Within DFT (PBEsol), Au₂ClI [R3̄m, no. 166] is found to have a ΔEf of 0.1 eV/atom.

Ti₃Nb₃Al₂C₄ [P3̄m1, no. 164] was studied in rSCAN (remark: doubtful: it includes the strain energy of another functional's geometry), where its ΔEf equals -0.8 eV/atom.

NaLiAl₂O₄ [C222₁, no. 20] was studied in optB88-vdW, where its ΔEf equals -2.9 eV/atom.

Within revTPSS, Ta2Co [I4/mcm] (remark: doubtful: it includes the strain energy of another functional's geometry) is found to have a ΔEf of -0.2 eV/atom.

Y₄As₂Se₃ [P6̄m2, no. 187] was studied in DFT (r2SCAN), where its ΔEf equals -1.7 eV/atom.

Hf₃SnO₈ [Immm, no. 71] was studied in DFT (r2SCAN), where its ΔEf equals -3.3 eV/atom.

CaBaO₄ [P2₁/c, no. 14] was studied in DFT (PBEsol) (remark: doubtful), where its ΔEf equals -2.0 eV/atom.

Al₂PAs [R3m, no. 160] was studied in DFT (PBE), where its ΔEf equals -0.6 eV/atom.

Within PET-MAD-S 1.6 (machine-learned potential), In3Al2P5 [R3m] is found to have a ΔEf of -0.5 eV/atom.

Within vdW-DF-cx, TaWMo₂As₄ [Pmm2, no. 25] (remark: doubtful: it includes the strain energy of another functional's geometry) is found to have a ΔEf of -0.1 eV/atom.

Within PET-OMAD-S (machine-learned potential), PdSe [P63mc] is found to have a ΔEf of -0.1 eV/atom.

Within DFT (r2SCAN), CaAl2HfO6 [P4/mmm] is found to have a ΔEf of -3.2 eV/atom.

Within DFT (LDA), PdNiSi₂ [Pmn2₁, no. 31] is found to have a ΔEf of -0.6 eV/atom.

TaMoS₃Te [P3m1, no. 156] was studied in r²SCAN+rVV10, where its ΔEf equals -0.8 eV/atom.

Within DFT (PBEsol), ZrTiMo₂Si₈ [Pm, no. 6] is found to have a ΔEf of -0.5 eV/atom.

SrCaRu₂O₆ [P4/mmm, no. 123] was studied in DFT (PBE), where its ΔEf equals -1.7 eV/atom.

CsRbPdIBr₅ [Imm2, no. 44] was studied in DFT (PBEsol), where its ΔEf equals -1.1 eV/atom.

YSc₄GaN₆ [Cmmm, no. 65] was studied in PET-MAD-S 1.6 (machine-learned potential), where its ΔEf equals -1.8 eV/atom.

Within DFT (r2SCAN), HfZrGe₂O₈ [Cm, no. 8] (remark: doubtful: it includes the strain energy of another functional's geometry) is found to have a ΔEf of -2.7 eV/atom.

Within DFT (r2SCAN), Mg₃CdZn₄O₈ [Pm, no. 6] is found to have a ΔEf of -2.1 eV/atom.

Sr₂Cr₃O₈ [C2/m, no. 12] was studied in PBE+U, where its ΔEf equals -2.5 eV/atom.

Cd₂SnGeAs₄ [P1, no. 1] was studied in LAK (remark: doubtful: it includes the strain energy of another functional's geometry), where its ΔEf equals -0.1 eV/atom.

AgNiCu₂ [Cm, no. 8] was studied in DFT (PBEsol), where its ΔEf equals 0.1 eV/atom.

YLaAl2O6 [P-3m1] was studied in revTPSS (remark: doubtful: it includes the strain energy of another functional's geometry), where its ΔEf equals -3.2 eV/atom.

Within DFT (PBE), AgAlSb₄O₁₂ [P2/m, no. 10] is found to have a ΔEf of -1.3 eV/atom.

ZrTi5N6 [C2/m] was studied in DFT (LDA) (remark: doubtful: it includes the strain energy of another functional's geometry), where its ΔEf equals -2.2 eV/atom.

Sc₂TiAlO₆ [P4/mmm, no. 123] was studied in DFT (PBE), where its ΔEf equals -2.8 eV/atom.

Y2ScInN4 [R-3m] was studied in DFT (LDA), where its ΔEf equals -1.6 eV/atom.

Nb2VRu3Si3 [Amm2] was studied in SevenNet-0 (machine-learned potential), where its ΔEf equals -0.6 eV/atom.

Ba3SiSe [P3m1] was studied in DFT (r2SCAN), where its ΔEf equals -1.0 eV/atom.

Zr₃Se₂S₄ [P1̄, no. 2] was studied in PET-OMAD-S+D3(BJ) (machine-learned potential), where its ΔEf equals -1.6 eV/atom.

MoIr [Pm3̄m, no. 221] was studied in RPBE, where its ΔEf equals 0.3 eV/atom.